At the r²SCAN with semicore states level, an O atom (bonded to 1 In, 2 Ga and 1 Zn at 1.90 to 2.37 Å) in amorphous InGaZnO4 of low density (5.24 g/cm³) (defect-free, quenched sample 1) (remark: such values missed their lab check; a learned potential made the glass) shows a NQCC C_Q for ¹⁷O of 3.74 MHz. At the transition-state theory on r²SCAN+rVV10 (no better than guessing on published processes) level, the initial uptake of tricarbonyl(trimethylenemethane)ruthenium after the inhibitor butylamine (100 Pa; a layer with a one-molecule gap in each cell wherever it stays) on bare Ru(0001) versus amorphous SiO2 with 4.1 OH per nm² (precursor at 10 Pa) (remark: this method missed its lab check on sticking probabilities; first steps on ideal surfaces, not a film's selectivity; one patch of a glass that a learned potential made; the reference surface relaxed to a lower form; the slab has a lower form; this approach missed its lab check on selectivity; uptake on Ru(0001) may be too high) shows a log10 of the uptake rate ratio of Ru(0001) to SiO2 at 150 °C of 7.6. According to transition-state theory on rev-vdW-DF2//r²SCAN+rVV10, bis(ethylcyclopentadienyl)ruthenium adsorbed on a full inhibitor layer of trimethoxy(phenyl)silane (bound by SiPh(OMe)3 + H* → SiC8H11O2* + CH4O; 2.1 per nm²) on amorphous SiO2 with 4.1 OH per nm² (1.45 nm² cell, gas at 10 Pa) (remark: not checked against measurements; one patch of a glass that a learned potential made; the slab has a lower form; with estimated vibrations) has a log10 of the equilibrium fractional coverage of the molecular (non-dissociated) precursor state at 250 °C, ignoring its reactions of -9.2. According to r²SCAN+rVV10//rev-vdW-DF2, *MoO(OH)Br2 + *H → *MoOBr2 + *H2O on Mo(111) (remark: the same calculation in rev-vdW-DF2 missed its lab check; the barrier may be far too high, as the path may not begin at the reactant's lowest pose; only an estimate, as no saddle converged; further bonds break past the saddle) has an activation barrier with respect to the separately adsorbed reactants of 1.36 eV. According to harmonic transition-state theory on rev-vdW-DF2, the reaction Ru(C2H5)Cp(CO)2* → Ru(CH3CH)Cp(CO)2* + H* on Ru(0001) (remark: this method missed its lab check on barriers) has a log10 of the forward rate constant in s⁻¹ at 200 °C of 11.5, a log10 of the forward rate constant in s⁻¹ at 300 °C of 11.8, a log10 of the forward rate constant in s⁻¹ at 400 °C of 12.0, a log10 of the site-normalized backward rate constant in s⁻¹ at unit coverages, 300 °C of 4.9 and a base-10 logarithm of the reactive sticking coefficient at 300 °C of 0.0. According to PBEsol ΔSCF on r²SCAN+rVV10 geometries, a C atom (bonded to 2 H, O and C; one of 4 alike) of intact adsorbed Hf(OEt)4 on β-Si3N4(0001) with 6.0 NH2 and 6.0 NH per nm² (coverage 0.67 per nm²) (remark: not checked against measurements) has a core-level C 1s binding-energy shift (relative to C bonded to 2 H, O and C in gaseous Hf(OEt)4) of -1.49 eV. According to ωB97M-V/C-PCM//B3LYP-D4, the aqueous cleavage of the Si-Si bond of Si(SiH3)2(OH)-SiH3 (a cluster model of silicon) by HF (1 further explicit water, etchant at 1 mol/L, associative path) (remark: this method missed its lab check; no saddle was found, so a constrained structure stands in for it) has a TS2 free energy referenced to the infinitely separated reactants (Si–Si bond rupture and H transfer, 25 °C) of 153.5 kJ mol⁻¹. At the r²SCAN+rVV10 level, wurtzite ZnO with Ca on 8.33% of the cation sites ((0001) film at -1% biaxial strain, one quasi-random Zn44Ca4O48 cell) shows a crystal density of 5.500 g/cm³, an effective polar phonon frequency (⊥ c) of 407 cm^-1 and an effective polar optical phonon frequency parallel to the c axis of 384 cm^-1.